## ReS3SeSn (No. 156)
r2SCAN results
average DOS within approximately ±0.2 eV of the Fermi level: 0.369 states/eV per atom